Computed values

[r²SCAN molecular dynamics] HF-modified (0.7 nm⁻²) reconstructed a-SiO2 surface with OH, recoil ejection of Si(OH)2 from the surface, Si(OH)2 launched outward along the surface normal with 16.64 eV, all its atoms at one velocity, 2 Si-O surface bonds, Si 2.52 Å below the highest atom, 1.45 nm² cell at 0 K, single run, the outgoing fragment being the kicked atoms with any ligands still hanging on, minus any that broke away (remark: a learned potential made the glass): spin moment integrated in the departing fragment's atomic spheres at 7.54 fs = 0.00 μ_B, spin moment integrated in the departing fragment's atomic spheres at 15.09 fs = 0.00 μ_B, spin moment integrated in the departing fragment's atomic spheres at 24.29 fs = 0.00 μ_B, spin moment integrated in the departing fragment's atomic spheres at 36.28 fs = 0.00 μ_B, spin moment integrated in the departing fragment's atomic spheres at 48.28 fs = 0.00 μ_B, spin moment integrated in the departing fragment's atomic spheres at 63.28 fs = 0.00 μ_B